Calculated properties

| Formula | System | Functional | Density of states within about 0.2 eV of the Fermi level [states/eV per atom] | Mean Fermi velocity [10⁵ m/s] | Energy relative to the unstrained cell [meV/atom] | Mean in-plane stress, positive in tension [GPa] |
|---|---|---|---|---|---|---|
| CrB-type YSi | +3% biaxial strain in the (100) plane | DFT-r2SCAN | 0.534 | 4.421 | 21.77 | 4.968 |